single B adatom on uncoated NiAl(110)
functional: rev-vdW-DF2
remark: the same calculation in r2SCAN+rVV10 missed its lab check on barriers
adatom migration barrier for hopping in the most favorable direction: 1.423 eV

adsorbed Au monomer on compressively strained Ir(111) (1.5%, biaxial)
functional: RPBE
remark: not checked against measurements
adatom migration barrier for hopping in the most favorable direction: 0.126 eV